Pd$_{3}$Te$_{2}$, (010) film, ~11 Å thick, outermost Te replaced by Se by HSE06 => density of states within about 0.2 eV of the Fermi level 0.487 states/eV per atom
YCu$_{3}$Al$_{2}$ (#191), neutral interstitial nitrogen atom, cell size N$_{atoms}$ = 36 by PBEsol => density of states within about 0.4 eV of the Fermi level 0.419 states/eV per atom
Ta2Co6B (Fm-3m), N substituting for B, 1 in 4 by r²SCAN+rVV10 => density of states within about 0.4 eV of the Fermi level 0.492 states/eV per atom, net spin moment of the cell 0.078 μB, largest spin moment on one atom 0.579 μB
Pb$_{2}$FeTaO$_{6}$ (100) surface (#87), slab thickness = 11.2 Å by HSE06 (remark: not the ground state; doubtful: the cells may differ in a second way, such as a distortion that only some of them made, so their differences needn't come from the stated change) => surface energy 0.91 J/m2
Cu$_{2}$HgSiSe$_{2}$Te$_{2}$ (#42), neutral antisite mercury on the silicon sublattice, 32-atom supercell, elemental reference states by r2SCAN => formation energy 0.94 eV
Ba2Ir3O9 (I23), N substituting for O (site 1 of 2), 1 in 18 by BLYP => density of states within about 0.4 eV of the Fermi level 0.560 states/eV per atom
Ir$_{3}$RhIn$_{4}$ (#139), neutral interstitial nitrogen atom, cell size N$_{atoms}$ = 32 by PBEsol => density of states within about 0.4 eV of the Fermi level 0.508 states/eV per atom
FePt2Au3 (Cm) by r2SCAN => mean distance from Pt to its 12 nearest neighbours 2.817 Å, mean distance from Au to its 12 nearest neighbours 2.858 Å
Y$_{4}$ZnAl$_{3}$ (110) surface (#123), slab thickness = 7.5 Å by HSEsol (remark: doubtful: it includes the strain energy of another functional's geometry) => surface energy 1.30 J/m2
Hg$_{2}$ZnS$_{3}$ (100) surface (#36), slab thickness = 6.0 Å by r²SCAN+D3(BJ) => ionization energy 6.01 eV
MgCd2SSe2 (Imm2) by MS-PBEl => calculated widest gap near the Fermi level 1.685 eV, calculated gap between filled and empty levels 1.685 eV
SrSn$_{2}$Te$_{3}$ (#164) by HSE06 => calculated band gap 1.06 eV